* lanthanum scandium aluminum oxide (LaScAl2O6) [P21/c, monoclinic]: SevenNet-0+D3(BJ) (machine-learned potential) formation enthalpy -3.21 eV/atom
* InB5N3P3 [Amm2, orthorhombic]: rVV10 formation enthalpy 0.01 eV/atom